PdNi7Ge2Si6 [Pm] by r²SCAN => a 7.730 Å, lattice parameter b 3.380 Å, cell length c 7.766 Å